First-principles data

Calculations on an O vacancy with added 2 F near the interface of amorphous Al2O3 on amorphous SiO2 (1.7 Å into the amorphous SiO2 from interface 1) with DFT-HSE06 (remark: one site in one model; includes a wider rearrangement of the stack; not checked against measurements) yield an E_bind (>0 if bound) with respect to 2 separate F_i at 4.7 Å inside a-SiO2, E_F at the a-Al2O3 mid-gap of 6.28 eV and an E_b (positive = bound) vs. 2 isolated interstitial F atoms 4.7 Å into a-SiO2, E_F at the CBM of a-Al2O3 of 0.85 eV. Calculations on interstitial O in hexagonal La2O3 (P-3m1) (net spin 1 μB at charge +1 and 0 μB at charge 0) with DD-r²SCAN (remark: one charge is never the lowest (negative U); such values missed their lab check) yield an effective phonon energy at charge +1, +1/0 configuration coordinate of 22 meV, a Franck–Condon relaxation energy in charge state 0 after a vertical transition from charge state +1 of 1.36 eV, a dimensionless Huang–Rhys coupling constant S for the defect relaxing in charge state 0 from its charge +1 geometry of 44, an effective phonon energy at charge 0, +1/0 configuration coordinate of 27 meV and an emission linewidth at 0 K for electron capture by the +1 charge state of 0.50 eV. With optB88-vdW//rev-vdW-DF2, we obtain for CHCHCH* dissociation into C2H2* and CH* on Pt(111) (remark: the same calculation in rev-vdW-DF2 missed its lab check) a forward barrier E_a,fwd, referenced to the adsorbed reactant of 1.14 eV. With r²SCAN (VASP), we obtain for boron on an indium site at a coherent twin boundary (CTB) on (111) in indium phosphide (F-43m) (rotation twin, q = 0, ΔE = E(defect at twin) − E(defect in bulk)) (remark: not checked against measurements; a relaxation didn't converge) a relative defect energy ΔE at a hexagonal (h) site 1.3 Å from the fault mid-plane towards the anion-polar face of 0.054 eV, a site energy at 2.1 Å from the fault center toward the cation face (cubic stacking) of -0.017 eV, a relative energy of the site in a cubic-stacked layer 4.7 Å from the fault centre towards the anion-terminated face of 0.010 eV and a site energy at 5.6 Å from the fault center toward the cation face (cubic stacking) of -0.001 eV. With PBE0-D3(BJ)//ωB97X-D3(BJ), we obtain for gaseous TiO (name: titanium monoxide) an AEA of 1.04 eV. Calculations on vanadium nitride (Fm-3m) (under uniaxial tension along [110], all other stress components relaxed) with DFT-PBEsol (remark: the same calculation in r2SCAN missed its lab check; in r2SCAN the structure is unstable, or nearly so, even before it's strained; earlier instabilities weren't tested) yield an ideal tensile strength (ITS, first local maximum in true stress) of 59.3 GPa. With r²SCAN ΔSCF on r²SCAN+rVV10 geometries, we obtain for a C atom (in C12H28HfO4; bonded to H, O and 2 C; one of 4 alike) of reacted Hf(OiPr)4 (split into C9H21HfO3 (on O) and C3H7O (on Si)) on amorphous SiO2 with 4.1 Si-CH3 per nm² (coverage 0.34 per nm²) (remark: not checked against measurements; one small patch, and a learned potential made the glass; other products may be lower) a core-level C 1s binding-energy shift (relative to C bonded to H, O and 2 C in gaseous Hf(OiPr)4) of -0.40 eV, an initial-state part of the C 1s shift (relative to C bonded to H, O and 2 C in gaseous Hf(OiPr)4) of 0.22 eV and a final-state (screening) part of the C 1s shift (relative to C bonded to H, O and 2 C in gaseous Hf(OiPr)4) of -0.62 eV. With DFT-HSE06, we obtain for a pair made of substitutional beryllium on the gallium site and substitutional zinc on the gallium site (BeGa–ZnGa) in gallium nitride (charge -1, spin 1/2, about C1 symmetry, nucleus: Be with 4 N at 1.80 to 1.83 Å, part of the defect, 1.81 Å from the atom with the most spin) a N_p↑ − N_p↓ in the atom's PAW sphere of -0.004 electrons. With DFT-HSE06, we obtain for an iron interstitial (Fe_i) in sapphire (alumina) (overall spin moment 2 μB when the defect charge is +4, 1 μB when it is +3) (remark: an unsure charge correction; such energies were too low in their lab check) a vertical emission energy for radiative electron capture at charge state +4 of 6.92 eV and a vertical optical ionization energy, hole to the valence band, initial charge state +4 of 1.19 eV. With DFT-r2SCAN, we obtain for Mg on C's site next to interstitial H in C (Fd-3m) (charge -1, Cs symmetry, local vibrational mode: the 3rd highest of 4, mostly of atoms other than the defect's H and Mg) (remark: may depend on the cell's size and k-points) a squared amplitude of the normalised mass-weighted eigenvector on a C atom 2.00 Å from the defect Mg, smaller of 2 such values of 0.03. With DFT-r2SCAN, we obtain for Ru_i in amorphous TiSi2O6 (q = +1, average of the lowest-energy sites of the cells) (remark: this method missed its lab check; a learned potential made the glass; charge or spin leaves the guest in some cells) a d_min(Ru–X), X = any neighbouring atom of 2.08 angstrom. With ωB97M-V/SMD//B3LYP-D4 with no outer waters, we obtain for [Bi(C2H5O7P2)(H2O)4](aq) (roughly pentagonal bipyramidal, singlet, ligand bound by 1 alcohol O and 2 phosphoryl O, protonated at phosphoryl O ×2; ligand, in any protonation state: 1-hydroxyethane-1,1-diphosphonate) a HOMO eigenvalue of -9.335 eV, an ε_LUMO (orbital may be diffuse) of 0.635 eV, a gas-to-solution transfer energy (continuum solvent model) of -256.6 kJ mol⁻¹ and a μ of 23.10 D. Calculations on a single tin adatom on a bare TiC(100) surface (no reaction with the surface) with RPBE (remark: the same calculation in r2SCAN+rVV10 missed its lab check) yield a binding energy relative to the free atom (positive = bound) of 2.16 eV. Calculations on a substrate-free ZrO2 film 6 cation layers thick, cut parallel to the (101) plane of the tetragonal P42/nmc crystal (indexed on a 3.6 × 3.6 × 5.2 Å cell, clean, co-doped with 1 Al for Zr and 1 F for O per 45 Å² cell in the outermost cation layer) with one-shot HSE06 on r²SCAN+rVV10 orbitals and geometries (remark: the same calculation in r2SCAN+rVV10 missed its lab check) yield an E_seg (referenced to the film center, negative if favorable) of -1.067 eV per Al. With RPBE//rev-vdW-DF2, we obtain for the reaction CH3CH2I* → C2H5* + I* on Ir(111) precovered with 1.9 (MeCp) per nm² (1.61 nm² cell) (remark: further bonds break past the saddle; the reactant is unbound in this method, so this means little) a forward barrier E_a,fwd, referenced to the adsorbed reactant of 0.61 eV. Calculations on substitutional cobalt on the zinc site (CoZn) in zinc oxide (q = +1, S = 4/2, without phonon–carrier scattering, n_def = 1×10²⁰ cm⁻³) with HSE06 (partly with r²SCAN force constants) + T-matrix and Boltzmann transport (remark: the same calculation in r2SCAN missed its lab check on dopants that give free carriers; leaves out scattering by the defect's spin or reorientation; the change in the bonds probably reaches beyond the atoms calculated; the longest shear waves are probably too slow) yield an average phonon-defect scattering rate at 0.5 THz due to the mass difference only of 0.00011 ns⁻¹ and an average phonon-defect scattering rate at 1 THz due to the mass difference only of 0.0016 ns⁻¹. With RPBE + harmonic transition-state theory on rescaled r²SCAN geometries and vibrations, we obtain for diffusion of interstitial hydrogen in Ta5N6 (P63/mcm) (slowest axis, which lies in the (001) plane, without tunneling correction) (remark: not checked against measurements; the real crystal is probably full of vacancies, unlike this ideal one; most of the impurity would be trapped at vacancies, so a measured diffusivity would be lower) a log10 of the diffusion coefficient in m²/s at 100 °C of -40.1, a log10 of the diffusion coefficient in m²/s at 400 °C of -24.8, a log10 of the diffusion coefficient in m²/s at 800 °C of -17.7, an activation energy for diffusion from the Arrhenius slope at 400 °C of 2.54 eV and a log₁₀[D₀/(m² s⁻¹)] at 400 °C of -5.7. With rev-vdW-DF2, we obtain for a SiHCl3 adsorbate on Si-terminated NbSi2(10-12) bearing 5.2 I atoms nm⁻² (1.53 nm² surface supercell) (remark: this method missed its lab check on clean surfaces; the surface itself rearranges) an adsorption energy ΔE_ads (exothermic negative) of -0.52 eV. Calculations on the etch reaction MgO(s) + 2 HCl(g) + en(g) → MgCl2(en)(g) + H2O(g) (en = ethylenediamine) of MgO(s) (Fm-3m) with ωB97M-V//r²SCAN+rVV10 (remark: only r2SCAN+rVV10 has a lab check's verdict) yield an overall energy of reaction per atom etched of -0.80 eV. Calculations on a pair made of an arsenic vacancy and a hydrogen interstitial (V_As–H_i) in aluminum arsenide (charge -2, atom: Al with 1 H at 1.84 Å, 2 Al at 2.66 to 2.67 Å and 3 As at 2.67 to 2.92 Å, part of the defect) with DFT-r2SCAN yield a ground-state q_Bader(Al) of 1.52 e and a change in Al Bader charge relative to the perfect crystal of -0.47 e. Calculations on a SiHI2 adsorbate on Si-terminated CoSi2(111) bearing 9.0 Cl atoms nm⁻² (1.12 nm² surface supercell) with rev-vdW-DF2 (remark: this method missed its lab check on clean surfaces; an adsorbed state may be short-lived; may include a further rebuilding of the surface) yield a change in adsorbate binding energy from the clean surface (positive = weakened, negative = strengthened) of 2.29 eV. Calculations on N at a vacancy trap on the Ta sublattice of tantalum disilicide (P6222) (N at a site neighboring 4 Si) with PBEsol on rescaled r²SCAN geometries (remark: not checked against measurements) yield an interstitial N–vacancy binding energy without zero-point correction (positive = attractive) of 1.00 eV and a N–vacancy binding energy (relative to interstitial N, positive for attraction, with r2SCAN ZPE correction) of 1.03 eV. With HSE06 on r²SCAN geometries, we obtain for an O atom (bonded to 2 In and 2 Zn; 2.41 Å from the defect) at an O vacancy (charge +2; the missing O was bonded to 2 In and 1 Zn; nearest metals Zn at 2.1 Å, In at 2.4 Å, In at 2.8 Å, Zn at 3.1 Å and Zn at 3.1 Å) in amorphous mixed oxide of indium, gallium and zinc in the atomic proportions 2:1:3 (remark: such values missed their lab check; a learned potential made the glass; includes a lasting rearrangement of the glass) a nuclear quadrupole coupling constant C_Q of ¹⁷O of 1.78 MHz. With r²SCAN+rVV10, we obtain for a substrate-free ultrathin film of anatase-type TiO2 (parent space group I41/amd, (101) orientation, 6 cation layers) (2×1 lateral cell (39 Å²), no adsorbates, 1 substitutional Zn at Ti sites and 1 V_O, dopants in the subsurface cation layer) (remark: this method missed its lab check) a segregation energy relative to the film centre, negative if favourable of -0.180 eV per Zn. With r²SCAN+rVV10, we obtain for a shorted capacitor of polar (Pca21) ZrO2 (001) between Al(110) electrodes (8 cation planes thick, fcc Al strained to fit the film, abrupt single-domain model, polarization counted from cubic fluorite, polarized from bottom to top, with one O moved from the film's outermost layer into the electrode at the bottom interface, one per 80 Å², neutral cell, planes counted from the interface that the polarization points away from) (remark: not checked against measurements; the electrode is strained by up to 6.5%; an electrode reconstructed) an energy shift of the bands in cation layer 7 upon defect formation (E_F set to zero) of -0.02 eV and an energy shift of the bands in cation layer 8 upon defect formation (E_F set to zero) of -0.02 eV. With transition-state theory on r²SCAN+rVV10, we obtain for one He atom in amorphous GeO2 (at one cell's bottleneck, in a ring of 7 Ge and 7 O atoms, centred 2.27 Å from the nearest atom of the undisturbed glass, closest contact He to O 2.55 Å) (remark: not checked against measurements; a learned potential made the glass; uncertain by an order of magnitude or more; a real film may be far more permeable) a log₁₀[P/(mol m⁻¹ s⁻¹ Pa⁻¹)] (that cell, dilute gas, 25 °C) of -15.3, a log₁₀[P/(mol m⁻¹ s⁻¹ Pa⁻¹)] (that cell, dilute gas, 200 °C) of -14.4 and a log₁₀[P/(mol m⁻¹ s⁻¹ Pa⁻¹)] (that cell, dilute gas, 400 °C) of -13.9. Calculations on the gas-phase dissociative electron attachment e⁻ + As(NH2)(OtBu)2 → As(NH2)(OtBu)⁻ + OtBu with PBE0-D3(BJ)//ωB97X-D3(BJ) (remark: not checked against measurements) yield a thermochemical onset at 0 K of 2.34 eV. Calculations on the band of the symmetric In-C stretch of CH3 bonded to In (one mode per cell) at the reacting site after the step InMe3 → InMe2* + Me* on bare Rh(111) (1.0 nm² cell) with r²SCAN+rVV10 (remark: such values missed their lab check in r2SCAN+rVV10; the product may have lower forms) yield a wave number (harmonic) of 447 cm⁻¹ and a harmonic frequency ω of the deuterated analog (D for H) of 410 cm⁻¹. With PW6B95-D3(BJ)//ωB97X-D3(BJ), we obtain for the reactant complex of the gas-phase oxidative addition Rh(C2H4)Cp + PH3 → RhH(C2H4)(PH2)Cp (total electron spin 0) (remark: not checked against measurements) an enthalpy change from the free reactants at 298 K of -158.3 kJ mol⁻¹. With DFT-r2SCAN, we obtain for an O atom (bonded to 2 Ga and 1 Zn; 3.99 Å from the defect) at interstitial H (charge -1; as a hydroxyl; nearest metals Ga at 2.5 Å, Zn at 2.6 Å, Zn at 2.8 Å, Zn at 2.8 Å and Ga at 3.1 Å) in a-Ga-Zn-O (cation ratio Ga:Zn = 1:1) (remark: not checked against measurements; a learned potential made the glass; metals trap two of the electrons; includes a lasting rearrangement of the glass; without the cell's charged background, about 0.2 eV higher per unit of positive charge; with the core hole its sign may differ) an initial-state O 1s binding energy relative to the average for oxygen in the defect-free film of 0.21 eV and an initial-state oxygen 1s core-electron binding energy minus that of the same atom without the defect of 0.14 eV. With optB88-vdW on rev-vdW-DF2 geometries, we obtain for an ordered monolayer of the thiol C6H5F9S (R-SH → RS* + H*, R = 1H,1H,2H,2H-perfluorohexyl, H* on a surface anion) on clean AlN(10-10) (Γ = 2.59 molecules nm⁻², 2/cell) (remark: this kind of calculation missed its lab check; such changes were mostly too negative) a ΔWF upon coating (vacuum-level offset, band bending not included) of 0.12 eV. With HISS, we obtain for O vacancy with added H near the amorphous HfO2/amorphous SiO2 interface (in the amorphous HfO2, 2.7 Å away from interface 1) (remark: one site in one model; not checked against measurements) an E_bind of H (isolated-atom reference, positive = stable against loss of the atom), same charge +1 with and without the atom of 3.66 eV and an E_bind of H (isolated-atom reference, positive = stable against loss of the atom), same charge 0 with and without the atom of 2.92 eV.